PBEsol ΔSCF on r²SCAN+rVV10 geometries predicts that a surface Mo atom (bonded to H and 10 Mo, and to B of the adsorbate; 0.1 Å above the adsorbate-free surface's top heavy atom; one of 2 alike) beside the adsorbed product of the step B2H6 → H* + B2H5* (B2H6 dissociates at its B-H bond) on pristine molybdenum (110) substrate (adsorbed at a surface density of 0.89 × 10¹⁴ per cm²) (remark: its lab check passed, but had no case like this; the product may have lower forms) has a Mo 3d5/2 binding energy (referenced to the Fermi level, calibrated to one measured line) of 227.73 eV and a Mo 3d5/2 binding energy shift relative to the substrate peak of -0.17 eV.